CdAl4P4Se (R3m, #160) by r2SCAN -> lowest optical phonon at the zone centre (negative if imaginary) 41.92 cm⁻¹, mean electronic relative permittivity 7.206, long-wavelength refractive index (mean over directions) 2.684, birefringence (extraordinary less ordinary index) 0.070
In2Ga2AlAs5 (R3m, #160) by PBEsol -> volume 25 Å³ per atom
MgCd2Zn3O6 (R3) by HSE06 -> volume 13 Å³ per atom
Ca2MgSbAs (Cmc21, #36) by PBEsol -> electron effective mass 0.31 electron masses
Zr3TiO8 (P-43m), -1.6% biaxial strain in the (001) plane by r2SCAN -> energy relative to the unstrained cell 7.833 meV/atom, mean in-plane stress, positive in tension -7.377 GPa
K2NaIrH6 (Fm-3m), -1.6% biaxial strain in the (110) plane by TPSS -> calculated smallest direct gap 2.814 eV
Sn3Ge5 (P-4m2, #115), biaxial ε_∥ = +0.75%, (110) plane by vdW-DF-C09 -> calculated band gap 0.0 eV
B4NP2As (Pmm2, #25) by HSE06 -> calculated smallest direct gap 1.168 eV
BaAg2Ga2 (I4/mmm, #139) by WC -> calculated band gap 0.0 eV
MgHgS2 (R-3m, #166), biaxial ε_∥ = +1%, (0001) plane by WC -> calculated smallest direct gap 2.014 eV
RbLiCl2 (P4/nmm, #129) by LDA (remark: without LO-TO splitting) -> highest zone-center phonon 428 cm⁻¹
LiAg2Al3Te6 (P31m, #157) by PET-OMAD-S (machine-learned potential) -> formation energy -0.3 eV per atom